Calculated properties

* pristine Ru(0001), reaction HfCpCl3 → Hf(C5H5)Cl2* + Cl* (HfCpCl3 = trichloro(cyclopentadienyl)hafnium) at a full inhibitor layer of bis(dimethylamino)dimethylsilane (bound by SiMe2(NMe2)2 → SiC6H17N2* + ½ H2; 1.9 per nm²), 1.57 nm² cell: rev-vdW-DF2//r2SCAN+rVV10 (remark: not checked against measurements; the inhibitors move aside, over an unknown barrier; the top may be a constrained point on the way into the layer) transition-state level, with the zero of energy at the separated reactants 0.81 eV, ΔE$_{TS}$, inhibited minus uninhibited surface, each at its best site 3.20 eV
* bare W(110), reaction Ru(EtCp)2 → Ru(EtCp)* + EtCp* (Ru(EtCp)2 = bis(ethylcyclopentadienyl)ruthenium) at a full inhibitor layer of trimethoxy(propyl)silane (bound by Si(nPr)(OMe)3 → SiC5H13O2* + CH2O* + ½ H2; 2.0 per nm²), 1.48 nm² cell: rev-vdW-DF2//r2SCAN+rVV10 (remark: not checked against measurements; a structure isn't fully relaxed; from a constrained structure, not a true saddle; includes a rearrangement of the surface; the inhibitors move aside, over an unknown barrier) transition-state level, with the zero of energy at the separated reactants 3.50 eV, activation barrier relative to the adsorbed state 4.42 eV, ΔE$_{TS}$, inhibited minus uninhibited surface, each at its best site 6.38 eV
* pristine Cu(111), reaction Ru(dmbd)(CO)3 → Ru(dmbd)(CO)2* + CO* (Ru(dmbd)(CO)3 = tricarbonyl(2,3-dimethylbutadiene)ruthenium) at a full inhibitor layer of acetic acid (bound by AcOH → C2H3O2* + ½ H2; 6.7 per nm²), 1.48 nm² cell: rev-vdW-DF2//r2SCAN+rVV10 (remark: not checked against measurements; a higher saddle may lie on the way; a surface atom is drawn up, over an unknown barrier; from a constrained structure, not a true saddle) transition-state level, with the zero of energy at the separated reactants 1.87 eV, activation barrier relative to the adsorbed state 2.24 eV
* amorphous Al2O3 with 7.2 F per nm², reaction F* + MoOCl4 → MoOFCl4* (bound by one of its O in the place of that F), 1.11 nm² cell: r2SCAN+rVV10 (remark: this method missed its lab check on barriers; one patch of a glass that a learned potential made; the slab has a lower form) transition-state level, with the zero of energy at the separated reactants -0.19 eV
* amorphous SiO$_{2}$ with 4.1 OH per 100 Å² of surface, reaction [C4H11O2Si]* + Mo(CO)6 → [C4H11O2Si]Mo(CO)5* + CO at a full inhibitor layer of butyltrihydroxysilane (bound by Si(nBu)(OH)3 + H* → SiC4H11O2* + H2O; 2.8 per nm²), less one molecule per cell,, 1.45 nm² cell: optB88-vdW//r2SCAN+rVV10 (remark: not checked against measurements; one patch of a glass that a learned potential made; the slab has a lower form) transition-state level, with the zero of energy at the separated reactants 0.34 eV, activation barrier relative to the adsorbed state 1.39 eV, ΔE, separated reactants → adsorbed products -0.02 eV, reaction energy including product desorption, relative to the separated reactants -0.01 eV
* a-Si$_{3}$N$_{4}$ with 4.3 NH$_{2}$/nm² and 4.3 NH/nm², reaction N-H* + Ru(EtCp)2 → N-Ru(EtCp)* + EtCpH (Ru(EtCp)2 = bis(ethylcyclopentadienyl)ruthenium) at a full inhibitor layer of trichloro(propyl)silane (bound by Si(nPr)Cl3 + H* → SiC3H7Cl2* + HCl; 2.6 per nm²), 1.16 nm² cell: ωB97M-V//r2SCAN+rVV10 (remark: not checked against measurements; a higher saddle may lie on the way; its edge-sharing tetrahedra may be unusually reactive; one patch of a glass that a learned potential made; the slab has a lower form) transition-state level, with the zero of energy at the separated reactants 3.70 eV, activation barrier relative to the adsorbed state 4.73 eV, ΔE$_{TS}$, inhibited minus uninhibited surface, each at its best site 1.72 eV
* pristine Mo(110), reaction [O]* + Ru(tmm)(CO)3 → [O]Ru(tmm)(CO)2* + CO (Ru(tmm)(CO)3 = tricarbonyl(trimethylenemethane)ruthenium) at a full inhibitor layer of acetic acid (bound by AcOH → C2H3O* + O* + ½ H2; 3.9 per nm²), 1.54 nm² cell: optB88-vdW//r2SCAN+rVV10 (remark: not checked against measurements; the top may be a constrained point on the way into the layer) transition-state level, with the zero of energy at the separated reactants 0.95 eV
* amorphous HfO$_{2}$ with 6.7 OH per 100 Å² of surface, reaction O-[C3H9Si]* + HfCp2Cl2 → O-Hf(C5H5)2Cl* + [C3H9Si]Cl (HfCp2Cl2 = dichlorobis(cyclopentadienyl)hafnium) at a full inhibitor layer of (dimethylamino)trimethylsilane (bound by SiMe3(NMe2) + H* → SiC3H9* + C2H7N; 2.5 per nm²), less one molecule per cell,, 1.19 nm² cell: r2SCAN+rVV10 (remark: not checked against measurements; one patch of a glass that a learned potential made) transition-state level, with the zero of energy at the separated reactants 1.82 eV, activation barrier relative to the adsorbed state 2.88 eV, ΔE, separated reactants → adsorbed products -0.67 eV, reaction energy including product desorption, relative to the separated reactants -0.01 eV